When MoPt2-type CrNi<sub>2</sub> is calculated with DFT (r2SCAN), the elastic stiffness C44 is 155 GPa, the elastic stiffness C55 is 58.2 GPa and the elastic stiffness C66 is 152 GPa.

We ran DFT (r2SCAN) on ScRhSn (P-62m) and found that its elastic stiffness C11 is 209 GPa, its elastic stiffness C12 is 111 GPa, its elastic stiffness C13 is 108 GPa, its elastic stiffness C33 is 123 GPa and its elastic stiffness C44 is 64.7 GPa.

When Li<sub>2</sub>Ba<sub>2</sub>ThS<sub>5</sub> (C2/m) is calculated with r2SCAN+rVV10, the elastic stiffness C46 is 5.6 GPa.

We ran DFT (r2SCAN) on Ca<sub>3</sub>ZnGa<sub>2</sub> (Cmmm) and found that its elastic stiffness C11 is 87.6 GPa, its elastic stiffness C12 is 1.8 GPa, its elastic stiffness C13 is 32.2 GPa, its elastic stiffness C22 is 88.0 GPa, its elastic stiffness C23 is 31.8 GPa and its elastic stiffness C33 is 57.1 GPa.

We ran DFT (r2SCAN) on CuZrTiSe<sub>4</sub> (Imma) and found that its elastic stiffness C44 is 30.0 GPa, its elastic stiffness C55 is 34.8 GPa and its elastic stiffness C66 is 25.9 GPa.

When Sc<sub>3</sub>Fe<sub>2</sub>Si<sub>3</sub> (Cmcm) is calculated with DFT (r2SCAN), the elastic stiffness C44 is 79.8 GPa, the elastic stiffness C55 is 87.3 GPa and the elastic stiffness C66 is 105 GPa.

We ran r2SCAN+rVV10 on La<sub>5</sub>Se<sub>6</sub> (C2/m) and found that its elastic stiffness C46 is 20.4 GPa.

When Sn2AsP (Amm2) is calculated with DFT (r2SCAN), the elastic stiffness C11 is 169 GPa, the elastic stiffness C12 is 43.5 GPa, the elastic stiffness C13 is 23.0 GPa, the elastic stiffness C22 is 169 GPa, the elastic stiffness C23 is 21.8 GPa and the elastic stiffness C33 is 84.3 GPa.

We ran DFT (r2SCAN) on Mg<sub>4</sub>Pd<sub>5</sub>Ga (P4/mmm) and found that its elastic stiffness C11 is 126 GPa, its elastic stiffness C12 is 105 GPa, its elastic stiffness C13 is 106 GPa, its elastic stiffness C33 is 120 GPa, its elastic stiffness C44 is 66.8 GPa and its elastic stiffness C66 is 60.6 GPa.

We ran DFT (r2SCAN) on ZrNbCo (Fmmm) and found that its elastic stiffness C11 is 249 GPa, its elastic stiffness C12 is 108 GPa, its elastic stiffness C13 is 109 GPa, its elastic stiffness C22 is 235 GPa, its elastic stiffness C23 is 178 GPa and its elastic stiffness C33 is 210 GPa.

When Na2B29 (Imm2) is calculated with DFT (r2SCAN), the elastic stiffness C44 is 114 GPa, the elastic stiffness C55 is 178 GPa and the elastic stiffness C66 is 78.6 GPa.

We ran r2SCAN+rVV10 on C<sub>28</sub>H<sub>16</sub>Cu<sub>2</sub>F<sub>8</sub>N<sub>2</sub>O<sub>10</sub> (P-1) and found that its elastic stiffness C44 is 21.7 GPa, its elastic stiffness C55 is 7.2 GPa, its elastic stiffness C66 is 7.3 GPa, its elastic stiffness C14 is -5.7 GPa, its elastic stiffness C15 is 3.3 GPa and its elastic stiffness C16 is 0.0 GPa.

We ran DFT (r2SCAN) on Y<sub>3</sub>Ru<sub>2</sub>Zn (P4/mmm) and found that its elastic stiffness C11 is 170 GPa, its elastic stiffness C12 is 58.9 GPa, its elastic stiffness C13 is 58.7 GPa, its elastic stiffness C33 is 129 GPa, its elastic stiffness C44 is 38.4 GPa and its elastic stiffness C66 is 35.0 GPa.

When CaZn (Pnma) is calculated with DFT (r2SCAN), the elastic stiffness C11 is 36.3 GPa, the elastic stiffness C12 is 35.2 GPa, the elastic stiffness C13 is 24.5 GPa, the elastic stiffness C22 is 55.0 GPa, the elastic stiffness C23 is 27.7 GPa and the elastic stiffness C33 is 50.0 GPa.

We ran DFT (r2SCAN) on Dy<sub>2</sub>Zn(SO<sub>4</sub>)<sub>2</sub>(TeO<sub>3</sub>)<sub>2</sub> (P-1) and found that its elastic stiffness C24 is 0.1 GPa, its elastic stiffness C25 is -9.1 GPa, its elastic stiffness C26 is -2.0 GPa, its elastic stiffness C34 is 8.4 GPa, its elastic stiffness C35 is -0.9 GPa and its elastic stiffness C36 is 11.6 GPa.

When Mg<sub>2</sub>NiO<sub>3</sub> (Immm) is calculated with r2SCAN+U, the elastic stiffness C44 is 130 GPa, the elastic stiffness C55 is 115 GPa and the elastic stiffness C66 is 133 GPa.

When Mg4Zn2Al (R-3m) is calculated with DFT (r2SCAN) (remark: elastically unstable), the elastic stiffness C11 is 68.0 GPa, the elastic stiffness C12 is 60.3 GPa, the elastic stiffness C13 is 22.5 GPa, the elastic stiffness C33 is 83.1 GPa, the elastic stiffness C44 is 16.2 GPa and the elastic stiffness C14 is -19.4 GPa.

When Ni<sub>5</sub>PtZn<sub>2</sub> (Cmmm) is calculated with DFT (r2SCAN), the elastic stiffness C11 is 250 GPa, the elastic stiffness C12 is 171 GPa, the elastic stiffness C13 is 174 GPa, the elastic stiffness C22 is 256 GPa, the elastic stiffness C23 is 167 GPa and the elastic stiffness C33 is 243 GPa.

We ran DFT (r2SCAN) on CaZr5N6 (C2/m) and found that its elastic stiffness C46 is 24.7 GPa.

We ran r2SCAN+rVV10 on Rb2Sc2Bi2S (I4/mmm) and found that its elastic stiffness C11 is 93.3 GPa, its elastic stiffness C12 is 21.5 GPa, its elastic stiffness C13 is 8.4 GPa, its elastic stiffness C33 is 40.5 GPa, its elastic stiffness C44 is 7.4 GPa and its elastic stiffness C66 is 34.1 GPa.

When Ti₂KCl₆ (#12) is calculated with r2SCAN+U+rVV10, the elastic stiffness C46 is 4.5 GPa.

We ran DFT (r2SCAN) on Sc3CoRu2 (Cmmm) and found that its elastic stiffness C11 is 208 GPa, its elastic stiffness C12 is 110 GPa, its elastic stiffness C13 is 75.5 GPa, its elastic stiffness C22 is 206 GPa, its elastic stiffness C23 is 71.4 GPa and its elastic stiffness C33 is 243 GPa.

When NaYP2S6 (P-1) is calculated with DFT (r2SCAN), the elastic stiffness C45 is -0.4 GPa, the elastic stiffness C46 is 0.1 GPa and the elastic stiffness C56 is -2.9 GPa.

When Sc<sub>2</sub>AgZn (Cmcm) is calculated with DFT (r2SCAN), the elastic stiffness C11 is 114 GPa, the elastic stiffness C12 is 80.7 GPa, the elastic stiffness C13 is 55.9 GPa, the elastic stiffness C22 is 128 GPa, the elastic stiffness C23 is 52.3 GPa and the elastic stiffness C33 is 145 GPa.

When Sr<sub>2</sub>Co<sub>3</sub> (P-3m1) is calculated with r2SCAN+rVV10, the elastic stiffness C11 is 107 GPa, the elastic stiffness C12 is 53.5 GPa, the elastic stiffness C13 is 5.9 GPa, the elastic stiffness C33 is 59.5 GPa, the elastic stiffness C44 is 5.0 GPa and the elastic stiffness C14 is -0.1 GPa.

We ran DFT (r2SCAN) on Sc<sub>8</sub>Ge<sub>3</sub>PSe<sub>4</sub> (R-3m) and found that its elastic stiffness C11 is 154 GPa, its elastic stiffness C12 is 44.9 GPa, its elastic stiffness C13 is 51.8 GPa, its elastic stiffness C33 is 147 GPa, its elastic stiffness C44 is 66.2 GPa and its elastic stiffness C14 is -14.0 GPa.

We ran r2SCAN+rVV10 on Ca6S5 (C2/m) and found that its elastic stiffness C46 is 6.4 GPa.

When LiBaGe<sub>2</sub> (Pnma) is calculated with DFT (r2SCAN), the elastic stiffness C11 is 99.5 GPa, the elastic stiffness C12 is 26.5 GPa, the elastic stiffness C13 is 11.7 GPa, the elastic stiffness C22 is 69.1 GPa, the elastic stiffness C23 is 12.5 GPa and the elastic stiffness C33 is 84.8 GPa.

We ran r2SCAN+U on CoTi(PO<sub>4</sub>)<sub>2</sub> (P-1) and found that its elastic stiffness C45 is -0.4 GPa, its elastic stiffness C46 is -3.2 GPa and its elastic stiffness C56 is 0.5 GPa.

We ran DFT (r2SCAN) on silver fluorosulfate (P2<sub>1</sub>) and found that its elastic stiffness C46 is -0.3 GPa.

When La<sub>2</sub>Rh<sub>3</sub>Ge<sub>5</sub> (Ibam) is calculated with DFT (r2SCAN), the elastic stiffness C11 is 208 GPa, the elastic stiffness C12 is 92.3 GPa, the elastic stiffness C13 is 98.3 GPa, the elastic stiffness C22 is 203 GPa, the elastic stiffness C23 is 93.8 GPa and the elastic stiffness C33 is 158 GPa.

We ran DFT (r2SCAN) on SrCu<sub>2</sub>Sn<sub>2</sub> (C2/m) and found that its elastic stiffness C44 is 49.8 GPa, its elastic stiffness C55 is 33.1 GPa, its elastic stiffness C66 is 25.4 GPa, its elastic stiffness C15 is -6.6 GPa, its elastic stiffness C25 is 9.9 GPa and its elastic stiffness C35 is -16.7 GPa.